Compound	System	Method	Remark	Reaction threshold energy from thermochemistry at 0 K [eV]
the gas-phase ion-pair formation e⁻ + Fe(OH)(Me-amd) → Fe(Me-amd)⁺ + OH⁻ + e⁻	Me-amd: N,N'-dimethylacetamidinato	r²SCAN-D4//ωB97X-D3(BJ)	not checked against measurements	8.88
gas-phase ion-pair formation e⁻ + InH2(NHMe) → InH2⁻ + NHMe⁺ (rearranged) + e⁻	-	B2GP-PLYP-D3(BJ)//ωB97X-D3(BJ)	not checked against measurements	7.63